First-principles data

r2SCAN predicts that a neutral Mn vacancy in tetragonal BaMnPF (#129) (32-site supercell) has a density of states within about 0.4 eV of the Fermi energy of 0.229 states/eV per atom, a M<sub>tot</sub> per cell of 33 μ_B and a maximum spin magnetic moment on a single atom of 4.300 μ_B.
r2SCAN predicts that Co substituting for Nb in A15 Nb3Sn (Pm-3n) (1 in 24) has a lattice parameter along the a axis of 5.280 Å, an average distance from the dopant site to its 14 nearest neighbors of 3.057 Å and a change in cell volume per atom of -1.373 %.
r2SCAN+D3(BJ) predicts that a neutral Se vacancy in rhombohedral Bi<sub>4</sub>SeS<sub>2</sub> (#166) (pure-element reservoirs, 28-atom supercell) has an E<sub>f</sub> of 2.48 eV.
r2SCAN gives BaYAuTe3 (Cmcm) a density of 6.898 g/cc, an average nearest-neighbor distance of 2.953 Å, a lattice parameter along the a axis of 4.483 Å, a cell length b of 15.06 Å, a c-axis length of 11.49 Å and an average distance from Au to its 4 nearest neighbors of 2.791 Å.